Computed values

Crystal, Case, Theory, Remark, Initial-state ΔBE(In 1s) vs. the In mean in the defect-free film [eV], "Initial-state contribution to the In 1s binding energy shift, referenced to the same atom with no defect present [eV]"
amorphous phase of InGaZnO₄ (270 K/ps quench), "In atom (neighbours O at 2.02, 2.10, 2.12, 2.14 and 2.43 Å; nearest metal Zn at 2.89 Å; 2.45 Å from the defect) at an O vacancy (charge +2; the missing O was bonded to 2 In and 1 Zn; nearest metals Zn at 2.0 Å, In at 2.5 Å, In at 2.6 Å, Zn at 2.8 Å and Zn at 3.0 Å)", r²SCAN, "not checked against measurements; a learned potential made the glass; includes a lasting rearrangement of the glass; without the cell's charged background, about 0.2 eV higher per unit of positive charge; with the core hole its sign may differ", 0.22, 0.38